Compound	System	Functional	Remark	Result
clean W(110)	reaction Hthd → thd* + H* (by O-H scission; Hthd = 2,2,6,6-tetramethyl-3,5-heptanedione (enol)), slab cell with a surface area of 1.48 nm²	r2SCAN+rVV10	this method missed its lab check on barriers	Ea from the adsorbed state 0.95 eV; ETS relative to the separated reactants -2.19 eV
hydroxylated α-cristobalite SiO2(101) with 4.9 single silanols per nm²	reaction O-H* + HfI4 → O-HfI3* + HI (first ligand exchange), lateral cell area of 1.63 nm²	ωB97M-V//r2SCAN+rVV10	r2SCAN+rVV10 missed its lab check on barriers; a lower path may exist	activation barrier from the adsorbed state 0.51 eV; ETS relative to separated reactants -0.66 eV; backward barrier from an intermediate 0.35 eV; overall energy barrier including desorption (largest rise from any state to a later one) 0.70 eV
Si(100)-(2×1), with one H on each dimer atom	reaction GeH4 → GeH3* + H* (opening one of the surface's Si-Si bonds), 1.18 nm² cell	HSE06-D3(BJ)//r2SCAN+rVV10	r2SCAN+rVV10 missed its lab check on barriers	Ea from the adsorbed state 2.30 eV; ETS relative to the separated reactants 2.01 eV
β-Si3N4(0001) with 6.0 NH2 and 6.0 NH per nm²	reaction N-Si(SiCl3)Cl2* + H → N-Si(SiCl3)Cl* + HCl (ligand's removal by a hydrogen atom; following N-H* + Si2Cl6 → N-Si(SiCl3)Cl2* + HCl; the grafted Si is bonded to one NH of the surface; SiCl3 = trichlorosilyl), 1.50 nm² cell	ωB97M-V//r2SCAN+rVV10 with a CCSD(T) cluster correction	not checked against measurements	activation barrier from the adsorbed state 0.77 eV; ETS relative to separated reactants 0.80 eV; reverse activation energy from the adsorbed products 0.78 eV; overall energy barrier including desorption (largest rise from any state to a later one) 0.80 eV
OH-terminated a-WO3 (4.1 OH/nm²) as a model for tungsten native oxide	reaction BuPO3H2 → O2P(OH)Bu* + H* (by O-H scission; BuPO3H2 = butylphosphonic acid), slab cell with a surface area of 1.46 nm²	HSE06-D3(BJ)//r2SCAN+rVV10	r2SCAN+rVV10 missed its lab check on barriers; a lower path may exist; one patch of a glass that a learned potential made	Ea from the adsorbed state 0.40 eV; ETS relative to the separated reactants -1.22 eV
hydroxylated wurtzite ZnO(10-10), with 3.0 terminal OH, 3.0 bridging OH and 3.0 H2O per nm²	reaction O-H* + SiMe3(NMe2) → O-SiMe3* + HNMe2 (first ligand exchange), lateral cell area of 1.34 nm²	RPBE//r2SCAN+rVV10	r2SCAN+rVV10 missed its lab check on barriers	activation barrier from the adsorbed state 0.88 eV; ETS relative to separated reactants 1.14 eV; reverse activation energy from the adsorbed products 0.63 eV; overall energy barrier including desorption (largest rise from any state to a later one) 1.27 eV
chlorine-terminated Si(001)-2×1 surface	reaction Sn (second layer) + Si (top layer) → Sn (top layer) + Si (second layer) (direct exchange between the top two layers; the two bonded atoms swap places directly, with no adatom or vacancy to help), lateral cell area of 2.36 nm²	rev-vdW-DF2//r2SCAN+rVV10	not checked against measurements	activation energy barrier (Ea) 2.64 eV; reverse activation energy 2.65 eV
otherwise bare β2(2×4)-reconstructed GaAs(001) surface	reaction Ga(CH3)2* → GaCH3* + CH3* (decomposition of an adsorbed fragment; the group's CH3 moves to a surface Ga atom that is two bonds from its site, and its Ga atom bonds to a surface As atom that is bonded to its site) at a threefold atom at the trench's edge and the dimer atom that it bears (Ga-CH3 and As-Ga(CH3)2), lateral cell area of 2.55 nm²	RPBE//r2SCAN+rVV10	r2SCAN+rVV10 missed its lab check on barriers; the surface rearranged as it relaxed	activation energy barrier (Ea) 1.32 eV; reverse activation energy 0.99 eV
otherwise H-covered Si(001)-2×1, with one Ga atom in the nearest like top site that isn't bonded to the site	reaction Si2H6(g) → SiH3* + SiH3* (dissociative adsorption) at the two atoms of one dimer (bare Si and bare Si), no H on Ga, 2.36 nm² cell	HSE06-D3(BJ)//r2SCAN+rVV10	r2SCAN+rVV10 missed its lab check on barriers	activation barrier from the adsorbed state 0.69 eV; ETS relative to separated reactants -0.10 eV; reverse activation energy 2.80 eV; Ea,overall (largest energy increase from any state to a later one) 0.69 eV
clean TiN(100) surface	reaction MoCp2H2 → MoH2(C5H5)* + C5H5* (MoCp2H2 = bis(cyclopentadienyl)dihydridomolybdenum), slab cell with a surface area of 1.16 nm²	optB88-vdW//r2SCAN+rVV10	r2SCAN+rVV10 missed its lab check on barriers; a higher saddle may lie on the way; crowded by its periodic images; the adsorbed molecule has a nearly broken bond	Ea from the adsorbed state 0.07 eV
bare monoclinic ZrO2(001)	etch step *Zr + *OH + HF(g) → *Zr-F + H2O(g) (HF turning OH into H2O; once the site has reacted with 1 HF), 1.07 nm² cell	HSE06-D3(BJ)//r2SCAN+rVV10	not checked against measurements; a barrierless path may exist; a lower path may exist; the surface is metastable, as it has a lower form	intrinsic activation energy (relative to the adsorbed reactant) 0.64 eV; transition state energy with respect to the separated reactants -0.12 eV; reverse activation energy from the adsorbed products 0.71 eV
clean Ru(0001)	reaction C6H13S* + H2O → HexSH + OH* at a full inhibitor layer of hexanethiol (bound by HexSH → C6H13S* + ½ H2; 5.7 per nm²), slab cell with a surface area of 1.57 nm²	rev-vdW-DF2//r2SCAN+rVV10	r2SCAN+rVV10 missed its lab check on layers' densities and losses; a higher saddle may lie on the way	Ea from the adsorbed state 1.32 eV; ETS relative to the separated reactants 1.10 eV
clean Mo(110)	reaction benzotriazole → C6H4N3* + H* (by C-H scission), slab cell with a surface area of 1.12 nm²	r2SCAN+rVV10	this method missed its lab check on barriers	Ea from the adsorbed state 0.76 eV; ETS relative to the separated reactants -3.33 eV
otherwise H-passivated 4H-SiC(11-20)	reaction C3H8(g) → CH(CH3)2* + H* (dissociative adsorption; CH(CH3)2 goes to the Si atom and H to the C atom) at two bonded surface atoms (bare Si and bare C), lateral cell area of 1.07 nm²	rev-vdW-DF2//r2SCAN+rVV10	r2SCAN+rVV10 missed its lab check on barriers; a lower path may exist	activation barrier from the adsorbed state 1.36 eV; ETS relative to separated reactants 0.97 eV; reverse activation energy 3.21 eV; Ea,overall (largest energy increase from any state to a later one) 1.36 eV
unpassivated Ge(100) p(2×2) surface with buckled dimers	reaction SiMe3(NMe2) → SiMe3* + NMe2* (dissociative adsorption), lateral cell area of 1.28 nm²	HSE06-D3(BJ)//r2SCAN+rVV10	r2SCAN+rVV10 missed its lab check on barriers	activation barrier from the adsorbed state 1.37 eV; ETS relative to separated reactants -0.17 eV; reverse activation energy 1.44 eV; Ea,overall (largest energy increase from any state to a later one) 1.37 eV
chlorinated monoclinic HfO2(-111) (2.3 terminal + 6.9 bridging Cl nm⁻²)	etch step *HfCl2 + HCl(g) → *HfCl2-Cl + H (on 1 O) (HCl splitting its H-Cl bond), at a site where one Hf atom starts bonded to O at 1.98, O at 2.03, O at 2.06, O at 2.17, O at 2.31, Cl at 2.42, Cl at 2.73 Å, 1.31 nm² cell	ωB97M-V//r2SCAN+rVV10	not checked against measurements; includes the strain of a crowded layer	intrinsic activation energy (relative to the adsorbed reactant) 2.29 eV; transition state energy with respect to the separated reactants 2.02 eV; reverse activation energy 0.21 eV; Ea,overall (largest rise from any state to a later one) 2.29 eV
otherwise H-terminated Si(001)-(2×1) with a top layer of Ge	reaction SiHCl* → Si* + HCl(g) (elimination from an adsorbed fragment; the group's Cl leaves with one of its own H atoms) bridging neighbouring atoms of two dimers in one row (Ge and Ge), lateral cell area of 2.36 nm²	rev-vdW-DF2//r2SCAN+rVV10	not checked against measurements	activation energy barrier (Ea) 2.49 eV; reverse activation energy from the adsorbed products 0.83 eV
porous OSG (SiCOH) network of composition Si27C18O45H54 with three Si atoms for every two methyl groups	reaction Si-CH3 + HCl → Si-Cl + CH4 of one molecule with one Si-CH3 bond, bond with the minimum transition-state energy among those sampled	r2SCAN+rVV10	barely checked against measurements; the glass is a bond-switching model; probably about 0.2 eV too low, to judge by coupled cluster on molecules	ΔE‡ relative to the molecule's lowest minimum beside the bond 1.84 eV
amorphous Al2O3 with 7.2 OH per nm²	reaction Hf(OtBu)4 → Hf(OtBu)3* + OtBu* (Hf(OtBu)4 = tetrakis(tert-butoxo)hafnium), 2.22 nm² cell	r2SCAN+rVV10	this method missed its lab check on barriers; includes a surface proton's move; one patch of a glass that a learned potential made; the saddle may be that of another motion; the slab has a lower form	Ea from the adsorbed state 0.89 eV
otherwise H-covered Al0.25Ga0.75N(0001)	reaction NH3(g) + CH3* → NH2* + CH4(g) (exchange with a surface group; the molecule's H atom bonds to the surface group's C atom, and the rest of the molecule stays on the surface) at a surface Ga atom, H on three top atoms in four, a neighbouring Ga bears H, 1.04 nm² cell	RPBE//r2SCAN+rVV10	not checked against measurements; one random arrangement of the alloy	activation barrier from the adsorbed state 1.55 eV; ETS relative to separated reactants 0.30 eV; reverse activation energy from the adsorbed products 0.32 eV
clean RuO2(110) surface	etch step HF(g) → F (on 1 Ru) + H (on 1 O) (HF splitting its H-F bond, starting over Ru and O), A = 1.18 nm² per surface cell	r2SCAN+rVV10	not checked against measurements; no saddle was found; r2SCAN+rVV10's magnetism here may be an artefact	Ea from the initial state of the path 0.00 eV
a-SiOC (9 at.% C, H-free, Si42C10O64 supercell)	reaction Si-C + NH3 → Si-NH2 + H-C of one molecule with one Si-C bond, bond with the minimum transition-state energy among those sampled	PBE0-D3(BJ) on r2SCAN+rVV10 geometries	barely checked against measurements; the glass is a bond-switching model; probably about 0.2 eV too low, to judge by coupled cluster on molecules	ΔE‡ relative to the molecule's lowest minimum beside the bond 0.93 eV
amorphous TiO2 (4.1 OH per nm²) that has undergone O-H* + MoO2Cl2 → O-MoO2Cl* + HCl	reaction MoO2Cl* + H2 → MoHOCl(OH)*, slab cell with a surface area of 1.46 nm²	ωB97M-V//r2SCAN+rVV10	not checked against measurements; one patch of a glass that a learned potential made; the precursor's own reaction is doubtful	Ea from the adsorbed state 1.73 eV; ETS relative to the separated reactants 1.67 eV; E(adsorbed products) − E(separated reactants) -0.14 eV
otherwise clean Si(001)-2×1, with one Sb atom in the nearest like top site that isn't bonded to the site	reaction H* + H* → H2(g) (recombinative desorption) at neighbouring atoms of two dimers in one row (Si-H and Si-H), 2.36 nm² cell	RPBE//r2SCAN+rVV10	r2SCAN+rVV10 missed its lab check on barriers; a bare dimer is flat rather than buckled in some state	activation energy barrier (Ea) 2.08 eV; reverse activation energy from the adsorbed products 0.14 eV